First-principles data

Q: What does r2SCAN with HSE06 band edges give for the point defect Cu$_{i}$ in ferroelectric orthorhombic HfO$_2$ (under the most favourable growth conditions for the dopant, Δμ_Cu = 0 eV relative to the elemental phase) (remark: a lower state may be missing; not checked against measurements)?
A: The formation energy E$_f$ of the defect with charge +3 for a Fermi level at the top of the valence band is -2.03 eV, the formation energy E$_f$ of the defect with charge +2 for a Fermi level at the top of the valence band is -1.37 eV, the formation energy E$_f$ of the defect with charge +1 for a Fermi level at the top of the valence band is 0.62 eV, the formation energy E$_f$ of the defect with charge 0 for a Fermi level at the top of the valence band is 5.54 eV, the formation energy E$_f$ of the defect with charge -1 for a Fermi level at the top of the valence band is 9.85 eV and the E$_{form}$ (E$_F$ at midgap) is 3.66 eV.